formula; symmetry; theory; remark; formation energy [eV per atom]
orthorhombic Pb3SeTe2; Immm, orthorhombic; rSCAN; doubtful: it includes the strain energy of another functional's geometry; -0.5
tetragonal SrNiSi; P4/nmm, tetragonal; LDA; -; -0.6
hexagonal MgSc4C2S; P-6m2, hexagonal; optPBE-vdW; doubtful: it includes the strain energy of another functional's geometry; -0.9
trigonal In4GaAlAs6; P3m1, trigonal; optB88-vdW; -; -0.3
trigonal ZnHgS2; P3m1, trigonal; PBEsol; -; -0.5
rhombohedral CaZrBi2; R-3m, rhombohedral; HSE06; -; -0.7
orthorhombic WGeSi; Fdd2, orthorhombic; GAM; -; -0.4
monoclinic HgZn2Te3; C2, monoclinic; PET-OMat-S (machine-learned potential); -; -0.3